Calculated properties

Calculations on Mg₂ZnCdSe₄ in Cm, monoclinic with PBEsol yield a calculated smallest direct gap of 1.515 eV.
With HSE06, we obtain for Ca₂BiCl in R-3m, rhombohedral a calculated smallest direct gap of 1.045 eV.